First-principles data

Within r2SCAN+rVV10, Pca2₁ ZrO$_{2}$ with 3.12% Sr on cation sites, compensated by vacancies on 1.56% of O sites (zero external stress, single Zr$_{31}$SrO$_{63}$ SQS cell, concerted ferroelectric switching via tetragonal geometry) (remark: not checked against measurements) is found to have an activation barrier for ferroelectric switching of 37.8 meV per formula unit, an energy offset of the reversed-polarization state from the starting state, without dopant migration of 25.5 meV per formula unit and a spontaneous polarization P$_{s}$ (half the switched charge along c) of 48.0 μC/cm².

Y,Ta-codoped polar orthorhombic HfO$_{2}$ (Pca2₁) with 3.12% Y and 3.12% Ta on the cation sites (zero external stress, single Hf$_{30}$YTaO$_{64}$ SQS cell, concerted ferroelectric switching via tetragonal geometry) was studied in r2SCAN meta-GGA (remark: not checked against measurements), where its activation barrier for ferroelectric switching equals 76.4 meV per formula unit, its energy offset of the reversed-polarization state from the starting state, without dopant migration equals -1.6 meV per formula unit and its spontaneous polarization P$_{s}$ (half the switched charge along c) equals 51.7 μC/cm².

Pca2₁ Hf$_{0.5}$Zr$_{0.5}$O$_{2}$ with 6.25% B on cation sites, compensated by vacancies on 1.56% of O sites (fully relaxed, one Hf$_{15}$Zr$_{15}$B$_{2}$O$_{63}$ SQS, lowest unconstrained polarization switching pathway found for 32 f.u.) was studied in DFT-LDA (remark: not checked against measurements), where its activation barrier for ferroelectric switching equals 69.8 meV per formula unit.

Within DFT-LDA, wurtzite AlN ((0001) film at -2% biaxial strain, uniform polarization reversal through the layered hexagonal structure) (remark: not checked against measurements) is found to have an activation barrier for ferroelectric switching of 583.8 meV per formula unit.

Pca2₁ Hf$_{0.5}$Zr$_{0.5}$O$_{2}$ with 3.12% Ba on cation sites, compensated by vacancies on 1.56% of O sites (zero stress, one Zr$_{16}$Hf$_{15}$BaO$_{63}$ SQS supercell, coherent switching, oxygen moving across the cation planes, Pbcm pathway) was studied in DFT-LDA (remark: not checked against measurements), where its activation barrier for ferroelectric switching equals 141.4 meV per formula unit, its energy offset of the reversed-polarization state from the starting state, without dopant migration equals 0.5 meV per formula unit and its spontaneous polarization P$_{s}$ (half the switched charge along c) equals 63.8 μC/cm².

Within HSE06 on r2SCAN+rVV10 geometries, HfO$_{2}$:Si (Pca2₁, Si on 6.25% of cation sites) ((001) film, biaxial strain ε = -3%, one Hf$_{30}$Si$_{2}$O$_{64}$ quasirandom cell, lowest-lying unconstrained +P to −P path found, 32 f.u.) (remark: not checked against measurements) is found to have an activation barrier for ferroelectric switching of 21.3 meV per formula unit.

Al$_{0.75}$Sc$_{0.25}$N (wurtzite), Ga content 8.33% of cation sites ((0001) film with ε$_{xx}$ = ε$_{yy}$ = -1% in the film plane, one Al$_{32}$Sc$_{12}$Ga$_{4}$N$_{48}$ SQS supercell, all dipoles reversed together via the layered hexagonal structure) was studied in HSE06 on r2SCAN+rVV10 geometries (remark: not checked against measurements), where its activation barrier for ferroelectric switching equals 379.7 meV per formula unit.

Within r2SCAN+rVV10, Pca2_1 Hf$_{0.5}$Zr$_{0.5}$O$_{2}$:Y with 6.25% Y on the cation sublattice and 1.56% compensating plus 3.12% uncompensated V_O on the O sublattice (zero external stress, single Hf$_{15}$Zr$_{15}$Y$_{2}$O$_{61}$ SQS cell, concerted ferroelectric switching via tetragonal geometry) (remark: not checked against measurements) is found to have an activation barrier for ferroelectric switching of 43.0 meV per formula unit, an energy offset of the reversed-polarization state from the starting state, without dopant migration of 20.6 meV per formula unit and a spontaneous polarization P$_{s}$ (half the switched charge along c) of 47.9 μC/cm².

Within r2SCAN+rVV10, wurtzite AlN alloyed with Zn and W at 25% and 8.33% of the cation sites, respectively (fully relaxed, one Al$_{32}$Zn$_{12}$W$_{4}$N$_{48}$ SQS, lowest unconstrained polarization switching pathway found for 48 f.u.) (remark: not checked against measurements) is found to have an activation barrier for ferroelectric switching of 87.9 meV per formula unit.

polar orthorhombic (Pca21) ZrO2 with Gd on 6.25% of the cation sites and compensating vacancies on 1.56% of the O sites ((111) film at 0% biaxial strain, one quasi-random Zr30Gd2O63 cell, uniform polarization reversal with the polar and spacer layers swapping roles) was studied in r2SCAN meta-GGA (remark: not checked against measurements), where its activation barrier for ferroelectric switching equals 20.8 meV per formula unit, its energy offset of the reversed-polarization state from the starting state, without dopant migration equals 4.8 meV per formula unit and its spontaneous polarization P$_{s}$ (half the switched charge along c) equals 46.0 μC/cm².

polar orthorhombic (Pca21) ZrO2 with Y on 6.25% of the cation sites, Sc on 6.25% of the cation sites and compensating vacancies on 3.12% of the O sites (stress-free, one quasi-random Zr28Y2Sc2O62 cell, uniform polarization reversal with the polar and spacer layers swapping roles) was studied in r2SCAN meta-GGA (remark: not checked against measurements; a more distorted form of the stress-free polar phase is lower), where its activation barrier for ferroelectric switching equals 20.5 meV per formula unit, its energy offset of the reversed-polarization state from the starting state, without dopant migration equals 16.4 meV per formula unit and its spontaneous polarization P$_{s}$ (half the switched charge along c) equals 40.2 μC/cm².

Within r2SCAN+rVV10, wurtzite AlN carrying Be on the cation sublattice at 4.17% site occupancy and O on the anion sublattice at 4.17% site occupancy (no applied stress, one quasirandom Al$_{46}$Be$_{2}$N$_{46}$O$_{2}$ supercell, single-domain homogeneous reversal by way of the h-BN-type structure) (remark: not checked against measurements) is found to have an activation barrier for ferroelectric switching of 227.1 meV per formula unit, an energy offset of the reversed-polarization state from the starting state, without dopant migration of 0.8 meV per formula unit and a spontaneous polarization P$_{s}$ (half the switched charge along c) of 134.4 μC/cm².

Within HSE06 on r2SCAN+rVV10 geometries, ZrO$_{2}$:Ti (Pca2₁, Ti on 6.25% of cation sites) ((001) film, biaxial strain ε = -2%, one Zr$_{30}$Ti$_{2}$O$_{64}$ quasirandom cell, lowest-lying unconstrained +P to −P path found, 32 f.u.) (remark: not checked against measurements; the path passes a structure below both polar states) is found to have an activation barrier for ferroelectric switching of 31.5 meV per formula unit.

Al$_{0.75}$Sc$_{0.25}$N (wurtzite), In content 16.7% of cation sites (no applied stress, one quasirandom Al$_{28}$Sc$_{12}$In$_{8}$N$_{48}$ supercell, single-domain homogeneous reversal by way of the h-BN-type structure) was studied in DFT (PBEsol) (remark: not checked against measurements), where its activation barrier for ferroelectric switching equals 142.7 meV per formula unit, its energy offset of the reversed-polarization state from the starting state, without dopant migration equals 2.4 meV per formula unit and its spontaneous polarization P$_{s}$ (half the switched charge along c) equals 115.7 μC/cm².

Within r2SCAN+rVV10, Pca2₁ HfO$_{2}$ with 3.12% Ca on cation sites, compensated by vacancies on 1.56% of O sites ((111) epitaxial film, biaxial strain of +1%, alloy modelled by one Hf$_{31}$CaO$_{63}$ SQS, spatially uniform switching via a tetragonal structure) (remark: not checked against measurements; the tetragonal structure is no minimum here, so the path may pass by others) is found to have an activation barrier for ferroelectric switching of 61.1 meV per formula unit, an energy offset of the reversed-polarization state from the starting state, without dopant migration of 14.1 meV per formula unit, a spontaneous polarization P$_{s}$ (half the switched charge along c) of 47.2 μC/cm² and an out-of-plane P$_{s}$ of 27.2 μC/cm².

AlN (wurtzite), In content 16.7% of cation sites ((0001) film, biaxial strain ε = 0%, one Al$_{40}$In$_{8}$N$_{48}$ quasirandom cell, lowest-lying unconstrained +P to −P path found, 48 f.u.) was studied in HSE06 on r2SCAN+rVV10 geometries (remark: not checked against measurements), where its activation barrier for ferroelectric switching equals 98.9 meV per formula unit.

Within HSE06 on r2SCAN+rVV10 geometries, polar orthorhombic (Pca21) Hf0.5Zr0.5O2 with Ca on 3.12% of the cation sites and compensating vacancies on 1.56% of the O sites ((111) film at +1% biaxial strain, one quasi-random Zr16Hf15CaO63 cell, uniform polarization reversal through the tetragonal structure) (remark: not checked against measurements) is found to have an activation barrier for ferroelectric switching of 40.3 meV per formula unit.

Al$_{0.83}$Sc$_{0.17}$N (wurtzite), Lu content 2.08% of cation sites (no applied stress, one quasirandom Al$_{39}$Sc$_{8}$LuN$_{48}$ supercell, single-domain homogeneous reversal by way of the h-BN-type structure) was studied in HSE06 on r2SCAN+rVV10 geometries (remark: not checked against measurements), where its activation barrier for ferroelectric switching equals 146.0 meV per formula unit.

wurtzite AlN alloyed with Ca and Si at 25% and 25% of the cation sites, respectively (fully relaxed, one Al$_{24}$Ca$_{12}$Si$_{12}$N$_{48}$ SQS, lowest unconstrained polarization switching pathway found for 48 f.u.) was studied in HSE06 on r2SCAN+rVV10 geometries (remark: not checked against measurements; the path passes a structure below both polar states), where its activation barrier for ferroelectric switching equals 23.9 meV per formula unit.

wurtzite Al0.75Sc0.25N with La on 16.7% of the cation sites ((0001) film at +1% biaxial strain, one quasi-random Al28Sc12La8N48 cell, lowest unconstrained path found for polarization reversal in 48 formula units) was studied in DFT-LDA (remark: not checked against measurements), where its activation barrier for ferroelectric switching equals 31.0 meV per formula unit.

Pca2₁ Hf$_{0.5}$Zr$_{0.5}$O$_{2}$ with 6.25% La on cation sites, compensated by vacancies on 1.56% of O sites (0% biaxially strained (001) film, disorder represented by a single Hf$_{15}$Zr$_{15}$La$_{2}$O$_{63}$ SQS, concerted polarization flip via Pbcm as the oxygens pass between cations from one side of their plane to the other) was studied in HSE06 on r2SCAN+rVV10 geometries (remark: not checked against measurements), where its activation barrier for ferroelectric switching equals 167.2 meV per formula unit.

wurtzite GaN with Zn on 12.5% of the cation sites and Mo on 4.17% of the cation sites (stress-free, one quasi-random Ga40Zn6Mo2N48 cell, uniform polarization reversal through the layered hexagonal structure) was studied in DFT-LDA (remark: not checked against measurements), where its activation barrier for ferroelectric switching equals 359.2 meV per formula unit, its energy offset of the reversed-polarization state from the starting state, without dopant migration equals 5.3 meV per formula unit and its spontaneous polarization P$_{s}$ (half the switched charge along c) equals 134.6 μC/cm².

Within r2SCAN meta-GGA, Al$_{0.83}$Sc$_{0.17}$N (wurtzite), Y content 12.5% of cation sites (fully relaxed, one Al$_{34}$Sc$_{8}$Y$_{6}$N$_{48}$ SQS, lowest unconstrained polarization switching pathway found for 48 f.u.) (remark: not checked against measurements) is found to have an activation barrier for ferroelectric switching of 42.6 meV per formula unit.

Pca2₁ ZrO$_{2}$ with 3.12% Ba on cation sites, compensated by vacancies on 1.56% of O sites ((111) film, biaxial strain ε = -3%, one Zr$_{31}$BaO$_{63}$ quasirandom cell, lowest-lying unconstrained +P to −P path found, 32 f.u.) was studied in DFT (PBEsol) (remark: not checked against measurements), where its activation barrier for ferroelectric switching equals 17.5 meV per formula unit.